1. Pca2_1 ZrO2 (111) slab in vacuum (2 cation layers), c as polar axis, F⁻ bound to the positive polar surface and F on O sites of the negative one, areal density 1 per 46 Å² each: HSE06 on r2SCAN+rVV10 geometries (remark: this method missed its lab check; the k-mesh can miss a band edge) bulk-referenced ionization potential of the positively polarized surface 8.55 eV, depth of the bulk valence band maximum below the vacuum level of the negative polar face 7.92 eV
2. a free-standing (111) film of 3 cation layers cut from monoclinic (P21/c) Hf0.5Zr0.5O2, Hf and Zr in alternate planes, with 4 H2O taken up on each face per 49 Å² cell: one-shot HSE06 on r2SCAN+rVV10 orbitals and geometries (remark: this method missed its lab check; sensitive to the arrangement of H; the k-mesh can miss a band edge) bulk-based ionization potential (IP) of the surface with higher E_vac 7.12 eV, ionization energy (IE) from the bulk VBM to the lower of the two faces' vacuum levels 7.01 eV